Computed values

Calculations on antiperovskite Mn<sub>3</sub>PtN with DFT (r2SCAN) yield a 400–700 nm absorption cross section per volume of a sphere in water in the small-particle limit of 14 μm²/μm³ and a 700–1350 nm absorption cross section per volume of a sphere in water in the small-particle limit of 4.6 μm²/μm³.